{"compound": "Mn2Ga3", "space_group": "P4/m", "method": "PBEsol", "near-Fermi-level density of states (DOS, window half-width ≈ 0.4 eV) [states/eV per atom]": 0.537, "spin polarization ratio near the Fermi energy [%]": -15.14, "maximum site-projected spin moment [μ_B]": 2.507}
{"compound": "RuPtAl2", "space_group": "P4/mmm", "system": "Pd substituting for Pt, 1 in 8", "method": "optPBE-vdW", "near-Fermi-level density of states (DOS, window half-width ≈ 0.4 eV) [states/eV per atom]": 0.205}
{"compound": "Ta", "space_group": "P63/mmc", "system": "substitutional Ti impurity (Ti_{Ta}) (16-fold site), 1 in 36", "method": "HSE06", "near-Fermi-level density of states (DOS, window half-width ≈ 0.4 eV) [states/eV per atom]": 0.669}
{"compound": "Rh5Co8Ni3", "space_group": "P3m1", "method": "LDA", "near-Fermi-level density of states (DOS, window half-width ≈ 0.4 eV) [states/eV per atom]": 1.306, "spin polarization ratio near the Fermi energy [%]": -23.75, "maximum site-projected spin moment [μ_B]": 1.760}
{"compound": "Hf5TaC4N2", "space_group": "P-3m1", "method": "HSE06", "near-Fermi-level density of states (DOS, window half-width ≈ 0.4 eV) [states/eV per atom]": 0.155}
{"compound": "VNbMo2O10", "space_group": "P4mm", "system": "neutral vacancy on the O sublattice (v_{O}) (next to 1 Mo and 1 Nb), 28-atom cell", "method": "PBEsol", "near-Fermi-level density of states (DOS, window half-width ≈ 0.4 eV) [states/eV per atom]": 0.281, "total spin moment ms of the cell [μ_B]": 0.000, "maximum site-projected spin moment [μ_B]": 0.000}
{"compound": "epsilon-Ti2N", "space_group": "P42/mnm", "system": "substitutional Cd impurity at the Ti site (Cd_{Ti}), 1 in 16", "method": "r2SCAN+SOC", "near-Fermi-level density of states (DOS, window half-width ≈ 0.4 eV) [states/eV per atom]": 0.530}
{"compound": "Sn2GeC", "space_group": "P-4m2", "method": "PBEsol", "near-Fermi-level density of states (DOS, window half-width ≈ 0.4 eV) [states/eV per atom]": 0.205, "energy relative to the composition-weighted average of SnC and SnGe in their F-43m forms [meV per atom]": 238.5}
{"compound": "Fe", "space_group": "I4/mmm", "system": "substitutional Pb impurity (Pb_{Fe}), 1 in 36", "method": "PBEsol", "remark": "doubtful: the cells may be in different spin or electronic states, so their differences needn't come from the stated change", "near-Fermi-level density of states (DOS, window half-width ≈ 0.4 eV) [states/eV per atom]": 1.393, "total spin moment ms of the cell [μ_B]": 13.84, "maximum site-projected spin moment [μ_B]": 1.587}
{"compound": "Sr3Pt7Au2", "space_group": "C2/m", "system": "neutral Pt antisite on the Au site (Pt_{Au}), 36-atom cell", "method": "r2SCAN", "near-Fermi-level density of states (DOS, window half-width ≈ 0.4 eV) [states/eV per atom]": 0.501}
{"compound": "MgMnIn4S8", "space_group": "R3m", "method": "MS0", "remark": "not the ground state", "near-Fermi-level density of states (DOS, window half-width ≈ 0.4 eV) [states/eV per atom]": 0.069, "spin polarization ratio near the Fermi energy [%]": 96.17, "maximum site-projected spin moment [μ_B]": 4.402}
{"compound": "SrPtZn", "space_group": "P-6m2", "system": "substitutional Ni impurity at the Zn site (Ni_{Zn}), 1 in 8", "method": "r2SCAN+rVV10", "near-Fermi-level density of states (DOS, window half-width ≈ 0.4 eV) [states/eV per atom]": 0.441}
{"compound": "Cu3Al2Te6", "space_group": "R3", "method": "GAM", "near-Fermi-level density of states (DOS, window half-width ≈ 0.4 eV) [states/eV per atom]": 0.539}
{"compound": "AgAl", "space_group": "P21/m", "system": "neutral Ne interstitial, 32-atom cell", "method": "r2SCAN+rVV10", "near-Fermi-level density of states (DOS, window half-width ≈ 0.4 eV) [states/eV per atom]": 0.221}
{"compound": "YMnGe", "space_group": "Pnma", "method": "LDA", "near-Fermi-level density of states (DOS, window half-width ≈ 0.4 eV) [states/eV per atom]": 0.856, "maximum site-projected spin moment [μ_B]": 2.767}
{"compound": "AgGa6Sn", "space_group": "P4/mmm", "system": "Au substituting for Ag, 1 in 4", "method": "r2SCAN", "near-Fermi-level density of states (DOS, window half-width ≈ 0.4 eV) [states/eV per atom]": 0.347}
{"compound": "Zr3RuRh2", "space_group": "P-3m1", "system": "substitutional Hf impurity at the Zr site (Hf_{Zr}) (next to 5 Rh and 3 Ru), 1 in 18", "method": "r2SCAN", "near-Fermi-level density of states (DOS, window half-width ≈ 0.4 eV) [states/eV per atom]": 0.838}
{"compound": "L12 Fe3Pt", "space_group": "Pm-3m", "system": "substitutional Ni impurity at the Fe site (Ni_{Fe}), 1 in 24", "method": "BEEF-vdW", "near-Fermi-level density of states (DOS, window half-width ≈ 0.4 eV) [states/eV per atom]": 1.055, "spin polarization ratio near the Fermi energy [%]": -44.94, "maximum site-projected spin moment [μ_B]": 2.682}
{"compound": "Sr2Ag3AlSn4", "space_group": "C222", "method": "SOGGA", "near-Fermi-level density of states (DOS, window half-width ≈ 0.4 eV) [states/eV per atom]": 0.266}
{"compound": "Zr5Ge3N", "space_group": "P63/mcm", "system": "substitutional C impurity at the N site (C_{N}), 1 in 4", "method": "HSE06", "near-Fermi-level density of states (DOS, window half-width ≈ 0.4 eV) [states/eV per atom]": 0.366}
{"compound": "BaPdAgSb2", "space_group": "P4/nmm", "system": "neutral Sb antisite on the Ag site (Sb_{Ag}), 30-atom cell", "method": "r2SCAN+SOC", "near-Fermi-level density of states (DOS, window half-width ≈ 0.4 eV) [states/eV per atom]": 0.360}
{"compound": "Mg3Pt12Bi", "space_group": "P4/mmm", "method": "HSE06", "near-Fermi-level density of states (DOS, window half-width ≈ 0.4 eV) [states/eV per atom]": 0.529}
{"compound": "GaB4P5", "space_group": "R3m", "system": "neutral vacancy on the B sublattice (V_{B}) (site 3 of 4), 40-atom cell", "method": "r2SCAN+SOC", "near-Fermi-level density of states (DOS, window half-width ≈ 0.4 eV) [states/eV per atom]": 0.145}
{"compound": "Ti2CF2", "system": "two-dimensional crystal", "method": "r2SCAN", "near-Fermi-level density of states (DOS, window half-width ≈ 0.4 eV) [states/eV per atom]": 0.327}
{"compound": "Ca3Pd2Ga3Ge", "space_group": "P31m", "method": "r2SCAN", "near-Fermi-level density of states (DOS, window half-width ≈ 0.4 eV) [states/eV per atom]": 0.362}
{"compound": "Hf6TiC7", "space_group": "R-3m", "system": "neutral C self-interstitial (C_{i}), 42-atom cell", "method": "r2SCAN-L", "near-Fermi-level density of states (DOS, window half-width ≈ 0.4 eV) [states/eV per atom]": 0.162}
{"compound": "Ba2Au4AgZn3", "space_group": "C222", "system": "substitutional Li impurity at the Zn site (Li_{Zn}) (4-fold site), 1 in 9", "method": "r2SCAN", "near-Fermi-level density of states (DOS, window half-width ≈ 0.4 eV) [states/eV per atom]": 0.379}
{"compound": "Ru12Al2Ga", "space_group": "I4/m", "method": "r2SCAN", "near-Fermi-level density of states (DOS, window half-width ≈ 0.4 eV) [states/eV per atom]": 1.132, "energy relative to the composition-weighted average of Ru4Ga and Ru4Al in their I4/m forms [meV per atom]": -1.299}
{"compound": "La3NiIn5", "space_group": "P31m", "system": "neutral Ni-on-In antisite (9-fold site), 27-atom cell", "method": "r2SCAN", "near-Fermi-level density of states (DOS, window half-width ≈ 0.4 eV) [states/eV per atom]": 0.548}
{"compound": "Hf2TiN3", "space_group": "P21/m", "system": "substitutional Zr impurity at the Hf site (Zr_{Hf}) (site 1 of 2), 12.5% Zr", "method": "optB88-vdW", "near-Fermi-level density of states (DOS, window half-width ≈ 0.4 eV) [states/eV per atom]": 0.365}
{"compound": "CdPd3O4", "space_group": "Pm-3n", "system": "neutral Cd vacancy, 32-atom cell", "method": "r2SCAN", "near-Fermi-level density of states (DOS, window half-width ≈ 0.4 eV) [states/eV per atom]": 0.263}
{"compound": "Pt2B", "space_group": "P63/mmc", "system": "substitutional Br impurity at the B site (Br_{B}), 1 in 8", "method": "HSE06", "near-Fermi-level density of states (DOS, window half-width ≈ 0.4 eV) [states/eV per atom]": 0.288}